First-principles data

Crystal & Case & Method & Remark & Result \\
\hline
clean (110) surface of molybdenum & C atom (in C4H12NSi; bonded to 3 H and N; one of 2 alike) of reacted SiMe3(NMe2) (split into C4H12NSi (on Mo) and CH3 (on Mo)), θ = 0.89 nm⁻² & RPBE ΔSCF on r2SCAN+rVV10 geometries & its lab check passed, but had no case like this; other products may be lower & C 1s core-electron binding energy (CEBE) from E_F on a scale anchored to one measured line 285.60 eV \\
dried amorphous SiO2, with strained, exposed Si and 1.4 free OH per nm² & C atom (in C5H7O2; bonded to 3 H and C; C-C 1.49 Å) of reacted acetylacetone (enol) (split into C5H7O2 (on Si) and H (on O)), coverage 0.69 per nm² & HSE06 ΔSCF on r2SCAN+rVV10 geometries & its lab check passed, but had no case like this; one small patch, and a learned potential made the glass; the surface is metastable, as it has a lower form; other products may be lower & BE(C 1s) relative to E_vac of the surface prior to adsorption (single-line experimental calibration) 291.16 eV \\
non-crystalline HfO2 carrying 6.7 OH per nm² of surface & C atom (bonded to 2 H and 2 C; one of 2 alike) of intact adsorbed BuNH2, θ = 0.84 nm⁻² & r2SCAN ΔSCF on r2SCAN+rVV10 geometries & its lab check passed, but had no case like this; one small patch, and a learned potential made the glass & BE(C 1s) relative to E_vac of the surface prior to adsorption (single-line experimental calibration) 289.64 eV \\
bare Si(100), with buckled dimers (p(2×2)) & C atom (in C3H9Si; bonded to 3 H and Si; one of 3 alike) of reacted SiMe3(NHSiMe3) (split into C3H9Si (on Si) and C3H10NSi (on Si)), coverage 0.85 per nm² & r2SCAN ΔSCF on r2SCAN+rVV10 geometries & its lab check passed, but had no case like this; other products may be lower & BE(C 1s) relative to E_vac of the surface prior to adsorption (single-line experimental calibration) 289.15 eV \\
bare AlN (10-10) substrate & C atom (bonded to 2 O and C, and to N of the surface) of intact adsorbed acetic acid, θ = 1.08 nm⁻² & PBEsol ΔSCF on r2SCAN+rVV10 geometries & its lab check passed, but had no case like this; at best metastable, as a reacted form is lower & BE(C 1s) relative to E_vac of the surface prior to adsorption (single-line experimental calibration) 292.67 eV \\
clean (0001) surface of ruthenium & C atom (bonded to H, 2 C and Ru; one of 5 alike) of intact adsorbed Ru(EtCp)2, θ = 0.99 nm⁻² & PBEsol ΔSCF on r2SCAN+rVV10 geometries & its lab check passed, but had no case like this; at best metastable, as a reacted form is lower; the hole is probably overscreened in this small cell; a charge-transfer final state, so the main line may lie higher & C 1s core-electron binding energy (CEBE) from E_F on a scale anchored to one measured line 285.25 eV \\
amorphous Al2O3 with 7.2 OH per nm² & C atom (bonded to H and 2 C) of intact adsorbed hexafluoroacetylacetone (enol), coverage 0.90 per nm² & r2SCAN ΔSCF on r2SCAN+rVV10 geometries & its lab check passed, but had no case like this; one small patch, and a learned potential made the glass; the surface is metastable, as it has a lower form; less sure, as electrons probably drifted into a level that the hole pulls down & BE(C 1s) relative to E_vac of the surface prior to adsorption (single-line experimental calibration) 290.55 eV \\
bare Cu(111) & C atom (bonded to 3 H and C; 3.4 Å above the adsorbate-free surface's top heavy atom; one of 2 alike) of intact adsorbed AlEt3, coverage 1.14 per nm² & r2SCAN ΔSCF on r2SCAN+rVV10 geometries & its lab check passed, but had no case like this & C 1s core-electron binding energy (CEBE) from E_F on a scale anchored to one measured line 284.14 eV \\
bare Ir(111) & C atom (bonded to 3 H and Al, and to Ir of the surface) of intact adsorbed AlMe2Cl, coverage 0.98 per nm² & PBEsol ΔSCF on r2SCAN+rVV10 geometries & its lab check passed, but had no case like this; partly dissociated, with a bond stretched by over 18% & C 1s core-electron binding energy (CEBE) from E_F on a scale anchored to one measured line 283.65 eV \\
hydroxylated monoclinic ZrO2(-111), with 4.5 bridging OH per nm² & C atom (in CH3O3S; bonded to 3 H and S) of the adsorbed product of the step OH* + MeSO3H → O3SMe* + H2O, coverage 0.75 per nm² & PBEsol ΔSCF on r2SCAN+rVV10 geometries & its lab check passed, but had no case like this; the product may have lower forms & BE(C 1s) relative to E_vac of the surface prior to adsorption (single-line experimental calibration) 291.03 eV \\
clean (110) surface of tungsten & C atom (in CO; bonded to O, and to 3 W of the surface) of reacted Mo(CO)6 (split into C5MoO5 (on W) and CO (on W)), θ = 0.88 nm⁻² & PBEsol ΔSCF on r2SCAN+rVV10 geometries & its lab check passed, but had no case like this; other products may be lower & C 1s core-electron binding energy (CEBE) from E_F on a scale anchored to one measured line 285.38 eV \\
m-phase HfO2(001) contacted on both sides by Ti3AlC(001) & mean line of the regular C atoms inside the electrode in a stack & r2SCAN ΔSCF & one small model of the interface & BE(C 1s) from the Fermi level after calibration against a single measured line 281.98 eV \\
bare RuAl(110) & C atom (bonded to 3 H, and to Al and 2 Ru of the surface) of intact adsorbed CH3, coverage 1.00 per nm² & PBEsol ΔSCF on r2SCAN+rVV10 geometries & its lab check passed, but had no case like this & C 1s core-electron binding energy (CEBE) from E_F on a scale anchored to one measured line 284.20 eV \\
bare CoSi2(111), ending in a Si-Co-Si trilayer & C atom (bonded to 3 H and C; one of 4 alike) of intact adsorbed Zr(NEtMe)4, coverage 0.91 per nm² & r2SCAN ΔSCF on r2SCAN+rVV10 geometries & its lab check passed, but had no case like this & C 1s core-electron binding energy (CEBE) from E_F on a scale anchored to one measured line 285.06 eV \\
clean (0001) surface of cobalt & C atom (bonded to H and 2 C; one of 3 alike) of intact adsorbed benzene, θ = 1.19 nm⁻² & PBEsol ΔSCF on r2SCAN+rVV10 geometries & its lab check passed, but had no case like this & C 1s core-electron binding energy (CEBE) from E_F on a scale anchored to one measured line 284.71 eV \\
clean C54-TiSi2(001) & C atom (in C2H5; bonded to 3 H and C, and to Ti of the surface) of reacted GaEt3 (split into C4H10Ga (on Si and Ti) and C2H5 (on Si and Ti)), θ = 0.64 nm⁻² & RPBE ΔSCF on r2SCAN+rVV10 geometries & its lab check passed, but had no case like this; the thin slab distorts; the surface is metastable, as it has a lower form; other products may be lower & C 1s core-electron binding energy (CEBE) from E_F on a scale anchored to one measured line 285.27 eV \\